Computed values

Q: What does r2SCAN+U+rVV10 give for Cl3Mo in P-31c (at 600 K)?
A: The cubic anharmonic force as a percentage of the harmonic force at classical thermal displacements is 25 and the percentage contribution of four-phonon processes to the scattering of heat-carrying phonons is 19.

Task: estimate the r2SCAN with spin–orbit coupling result for p-type carriers in BLa3O9Te in P63 (remark: The holes are so heavy that they may hop rather than move in bands, which the calculation assumes).
Answer: (S²σ/τ)_max at room temperature 3.8 ×10¹⁰ W/(m K² s), (S²σ/τ)_max at T = 600 K 5.9 ×10¹⁰ W/(m K² s) and (S²σ/τ)_max at T = 900 K 6.4 ×10¹⁰ W/(m K² s)

Task: estimate the DFT-r2SCAN result for Ba3N8O6P6 in P-3 (at 300 K).
Answer: lattice thermal conductivity 4.2 W/m·K, κ_lat without phonon-isotope scattering 4.2 W/m·K, lattice thermal conductivity at a grain size of 100 nm 3.0 W/m·K, phonon thermal diffusivity 2.2 mm²/s, isochoric heat capacity per unit volume 1.96 MJ/(m³ K) and specific-heat-weighted anharmonic phonon linewidth in percent of frequency 1.2

Task: estimate the DFT-r2SCAN result for GeO8Ti3 in C222 (at 300 K).
Answer: κ_ph ∥ a 13 W/m·K, b-axis lattice thermal conductivity 8.9 W/m·K and phonon thermal conductivity parallel to c 13 W/m·K

Q: What does r2SCAN with spin–orbit coupling give for p-type carriers in Ag2BInS4 in I-4?
A: The (PF/τ)_max (300 K, abs(S) ≥ 100 μV/K) is 16 ×10¹⁰ W/(m K² s).

Q: What does r2SCAN+U and HSE06 give for CsF3OV in Pbam?
A: The ε(0) is 6.8.

Q: What does r2SCAN with spin–orbit coupling give for p-type carriers in ordered W0.5Mo0.5S2 in Amm2 (remark: The undoped crystal's own electrons and holes change the coefficient by 10 μV/K or more up to 10¹⁸ per cm³ at 900 K, and the second set's often at heavier doping and lower temperature too. Those values hang on the gap, and on giving electrons and holes the same relaxation time. r2SCAN usually makes a gap too narrow. HSE06 gives these bands a gap of 1.49 eV)?
A: The thermoelectric power at 600 K and a carrier density of 1e+18 cm⁻³ is 549 uV/K, the thermoelectric power at 600 K and a carrier density of 1e+19 cm⁻³ is 352 uV/K, the thermoelectric power at 600 K and a carrier density of 1e+20 cm⁻³ is 168 uV/K and the thermoelectric power at 600 K and a carrier density of 1e+21 cm⁻³ is 56 uV/K.

Task: estimate the DFT-r2SCAN result for Bi2ClLuO4 in P4/mmm.
Answer: Lu root mean square displacement (1D RMSD) at 298 K 0.076 Å, Bi root mean square displacement (1D RMSD) at 298 K 0.074 Å, O root mean square displacement (1D RMSD) at 298 K 0.084 Å and Cl root mean square displacement (1D RMSD) at 298 K 0.128 Å

Task: estimate the r2SCAN with spin–orbit coupling result for TbPdAs in Pnma (remark: The undoped crystal's own electrons and holes change the coefficient by 10 μV/K or more up to 10¹⁹ per cm³ at 300 K, up to 10²⁰ at 600 K and up to 10²⁰ at 900 K, and the second set's often at heavier doping and lower temperature too. Those values, of which some even have their sign reversed, hang on the overlap, and on giving electrons and holes the same relaxation time. r2SCAN can close a real gap. In the DFT code and without spin-orbit coupling, HSE06 gives these bands no gap).
Answer: number density of carriers of each sign without doping at room temperature 7.5e+18 cm⁻³, number density of carriers of each sign without doping at 600 K 3.4e+19 cm⁻³ and number density of carriers of each sign without doping at 900 K 8e+19 cm⁻³

Q: What does r2SCAN+rVV10 give for Ta3SBr7 in Cm?
A: The highest lattice vibrational frequency is 424 cm^-1, the frequency of the highest longitudinal optical (LO) mode at the Γ point is 424 cm^-1, the average phonon frequency is 160 cm^-1, the Debye temperature from the mean lattice vibrational frequency is 308 K, the widest gap in the phonon density of states is 88 cm^-1 and the energy of zero-point lattice vibrations is 29.8 meV per atom.

Q: What does r2SCAN+rVV10 give for SiTe2 in P21/c?
A: The specific heat c_v at 298 K is 0.243 kJ/(kg K).

Q: What does r2SCAN with spin–orbit coupling give for p-type carriers in As4BeSn2Zn in I-4 (remark: The undoped crystal's own electrons and holes change the coefficient by 10 μV/K or more up to 10¹⁸ per cm³ at 900 K, and the second set's often at heavier doping and lower temperature too. Those values hang on the gap, and on giving electrons and holes the same relaxation time. r2SCAN usually makes a gap too narrow. HSE06 gives these bands a gap of 1.09 eV)?
A: The (S²σ/τ)_max at room temperature is 8.2 ×10¹⁰ W/(m K² s), the (S²σ/τ)_max at T = 600 K is 30 ×10¹⁰ W/(m K² s) and the (S²σ/τ)_max at T = 900 K is 59 ×10¹⁰ W/(m K² s).